Computed values

| compound | space group | case | method | remark | energy relative to the ordered P3m1 structure [meV/atom] |
|---|---|---|---|---|---|
| W2S3Se | P-6m2 | P-6m2 order with 15% unlike pairs | rev-vdW-DF2 | doubtful: it includes the strain energy of another functional's geometry | 2.642 |